Simulation summary

HSE06@PBE run on (11-20)-oriented MgHgZnTe3 surface (No. 156), 6.7 Å slab finished: ionization potential = 5.70 eV
PBE+D3(BJ) run on SbGaSe2Te (No. 160), 2D form, 1 ML (remark: doubtful) finished: ionization potential = 4.41 eV